Simulation summary

[r²SCAN+rVV10] a-La₂O₃-Ta₂O₅ (molar ratio 60:40) (remark: a learned potential made the glass; this method failed its lab check; its conductivities tend to be low): kAF (T = 600 K) = 0.766 W m-1 K-1
[r²SCAN+rVV10] a-Te₅₀Ge₂₆Se₂₄ (remark: a learned potential made the glass; this method failed its lab check; its conductivities tend to be low): kAF (T = 100 K) = 0.117 W m-1 K-1, kAF (T = 150 K) = 0.122 W m-1 K-1, kAF (T = 200 K) = 0.124 W m-1 K-1, kAF (T = 250 K) = 0.125 W m-1 K-1, kAF (T = 400 K) = 0.126 W m-1 K-1, kAF (T = 500 K) = 0.126 W m-1 K-1
[r²SCAN+rVV10] a-SiO₂-P₂O₅-B₂O₃ (molar ratio 81.7:9.5:8.9) (remark: a learned potential made the glass; the cells have voids; this method failed its lab check; its conductivities tend to be low): kAF (T = 100 K) = 0.396 W m-1 K-1, kAF (T = 150 K) = 0.546 W m-1 K-1, kAF (T = 200 K) = 0.653 W m-1 K-1, kAF (T = 250 K) = 0.732 W m-1 K-1, kAF (T = 400 K) = 0.875 W m-1 K-1, kAF (T = 500 K) = 0.929 W m-1 K-1
[r²SCAN+rVV10] amorphous C63B32H5 at 2.732 g/cm³ (remark: a learned potential made the glass; the glass is under strong stress; this method failed its lab check; its conductivities tend to be low): kAF (T = 600 K) = 2.85 W m-1 K-1
[r²SCAN+rVV10] amorphous Si43N27C21H9 at 2.429 g/cm³ (remark: a learned potential made the glass; this method failed its lab check; its conductivities tend to be low): kAF (T = 100 K) = 0.430 W m-1 K-1, kAF (T = 150 K) = 0.673 W m-1 K-1, kAF (T = 200 K) = 0.854 W m-1 K-1, kAF (T = 250 K) = 0.986 W m-1 K-1, kAF (T = 400 K) = 1.21 W m-1 K-1, kAF (T = 500 K) = 1.28 W m-1 K-1
[r²SCAN+rVV10] a-Hf₀.₇La₀.₂₃Si₀.₀₇O₀.₈₈N₀.₆₇ (remark: a learned potential made the glass; this method failed its lab check; its conductivities tend to be low): kAF (T = 100 K) = 0.382 W m-1 K-1, kAF (T = 150 K) = 0.509 W m-1 K-1, kAF (T = 200 K) = 0.606 W m-1 K-1, kAF (T = 250 K) = 0.675 W m-1 K-1, kAF (T = 400 K) = 0.788 W m-1 K-1, kAF (T = 500 K) = 0.823 W m-1 K-1
[r²SCAN+rVV10] amorphous C43H32Si15B10 at 2.327 g/cm³ (remark: a learned potential made the glass; this method failed its lab check; its conductivities tend to be low): kAF (T = 600 K) = 1.27 W m-1 K-1
[r²SCAN+rVV10] a-Te₇₂Ge₁₇Sb₁₁ (remark: a learned potential made the glass; this method failed its lab check; its conductivities tend to be low): kAF (T = 100 K) = 0.126 W m-1 K-1, kAF (T = 150 K) = 0.130 W m-1 K-1, kAF (T = 200 K) = 0.131 W m-1 K-1, kAF (T = 250 K) = 0.132 W m-1 K-1, kAF (T = 400 K) = 0.133 W m-1 K-1, kAF (T = 500 K) = 0.133 W m-1 K-1
[r²SCAN+rVV10] a-Hf₀.₈₇Zr₀.₁₃O₂ (remark: a learned potential made the glass; this method failed its lab check; its conductivities tend to be low): kAF (T = 600 K) = 1.03 W m-1 K-1
[r²SCAN+rVV10] a-HfO₂-Ta₂O₅-MgO-Al₂O₃ (molar ratio 59:13.9:20.5:6.6) (remark: a learned potential made the glass; this method failed its lab check; its conductivities tend to be low): kAF (T = 600 K) = 0.955 W m-1 K-1
[r²SCAN+rVV10] a-C₄₀N₂₂Si₃₈ (mass density 2.234 g cm⁻³) (remark: a learned potential made the glass; this method failed its lab check; its conductivities tend to be low): kAF (T = 100 K) = 0.415 W m-1 K-1, kAF (T = 150 K) = 0.646 W m-1 K-1, kAF (T = 200 K) = 0.810 W m-1 K-1, kAF (T = 250 K) = 0.923 W m-1 K-1, kAF (T = 400 K) = 1.10 W m-1 K-1, kAF (T = 500 K) = 1.15 W m-1 K-1
[r²SCAN+rVV10] amorphous Ge40Zr40Hf20 oxide (remark: a learned potential made the glass; this method failed its lab check; its conductivities tend to be low): kAF (T = 100 K) = 0.415 W m-1 K-1, kAF (T = 150 K) = 0.571 W m-1 K-1, kAF (T = 200 K) = 0.680 W m-1 K-1, kAF (T = 250 K) = 0.759 W m-1 K-1, kAF (T = 400 K) = 0.888 W m-1 K-1, kAF (T = 500 K) = 0.929 W m-1 K-1